Simulation summary

compound; space group; case; method; result; measured
Sc2InGa2N5; R3m; -; r2SCAN; "unit cell dimension a 3.144 Å; cell parameter along the c axis 38.22 Å; density ρ 6.309 g/cm3; average nearest-neighbor distance 2.200 Å; min. Sc–1NN distance 2.219 Å; maximum distance from Sc to its first-shell neighbors 2.243 Å"; -
InCuPd₂; P4/mmm; -; r2SCAN; "unit cell dimension a 4.062 Å; cell parameter along the c axis 3.695 Å; density ρ 10.66 g/cm3; average nearest-neighbor distance 2.746 Å; min. Pd–1NN distance 2.746 Å; maximum distance from Pd to its first-shell neighbors 2.872 Å"; -
Bi₃SbSe₂Te₄; Pm; -; HSE06+D3; "unit cell dimension a 7.390 Å; b 4.261 Å; cell parameter along the c axis 10.48 Å; density ρ 7.333 g/cm3; average nearest-neighbor distance 2.993 Å; lattice parameter β (conventional cell) 103.6 degrees"; -
ordered GeSe₀.₆Te₀.₄; C2/m; under an applied pressure of 1.5 GPa; r2SCAN; "unit cell dimension a 13.42 Å; b 4.047 Å; cell parameter along the c axis 9.860 Å; density ρ 6.090 g/cm3; average nearest-neighbor distance 2.805 Å"; -
PtVTi₂; Ama2; -; r2SCAN; "unit cell dimension a 4.965 Å; b 6.964 Å; cell parameter along the c axis 6.963 Å; density ρ 9.431 g/cm3; average nearest-neighbor distance 2.528 Å"; -
NiAl; C2/m; biaxial ε∥ = +3%, (001) plane; r2SCAN; "unit cell dimension a 11.87 Å; b 4.068 Å; cell parameter along the c axis 6.569 Å; density ρ 5.410 g/cm3; average nearest-neighbor distance 2.405 Å; min. Ni–1NN distance 2.378 Å"; unstrained NiAl (Pm-3m): density = 5.86 g/cm³
AuRhGeS4; Imma; -0.75% biaxial strain in the (100) plane; HSE06; "unit cell dimension a 7.198 Å; b 7.159 Å; cell parameter along the c axis 9.889 Å; density ρ 6.527 g/cm3; average nearest-neighbor distance 2.365 Å; min. Au–1NN distance 2.403 Å"; -
MoMnP₂; P6₃/mmc; -; r2SCAN; "unit cell dimension a 3.258 Å; cell parameter along the c axis 12.03 Å; density ρ 6.394 g/cm3; average nearest-neighbor distance 2.385 Å"; -
GaScBr₆; Fm3̄m; -; HSE06; "unit cell dimension a 10.35 Å; density ρ 3.559 g/cm3; average nearest-neighbor distance 2.547 Å"; -
Cd3Zn2Te5; Cm; +1.6% biaxial strain in the (100) plane; r2SCAN; "unit cell dimension a 14.95 Å; b 4.566 Å; cell parameter along the c axis 11.23 Å; density ρ 5.569 g/cm3; average nearest-neighbor distance 2.717 Å; min. Zn–1NN distance 2.646 Å"; -
Zn₄Cu₂La₃; C2/m; -; r2SCAN; "unit cell dimension a 10.81 Å; b 4.505 Å; cell parameter along the c axis 8.691 Å; density ρ 6.787 g/cm3; average nearest-neighbor distance 2.786 Å; lattice parameter β (conventional cell) 111.4 degrees"; -
ScGe₃O₆H₃; R3m; under an applied pressure of 3 GPa; r2SCAN; "unit cell dimension a 11.14 Å; cell parameter along the c axis 4.592 Å; density ρ 3.650 g/cm3; average nearest-neighbor distance 1.403 Å; min. Sc–1NN distance 2.009 Å; maximum distance from Sc to its first-shell neighbors 2.231 Å"; -